hydroxylated bixbyite In2O3(111) surface with 3.4 bridging OH groups per nm², surface O atom (bonded to In, and to W of the adsorbate; 0.6 Å above the adsorbate-free surface's top heavy atom) beside the adsorbed product of the step O-H* + WF6 → O-WF5* + HF, θ = 0.56 nm⁻² by r2SCAN+rVV10 (remark: the product may have lower forms) -> bond length O-In 2.25 Å, bond length O-W (to the adsorbate) 1.75 Å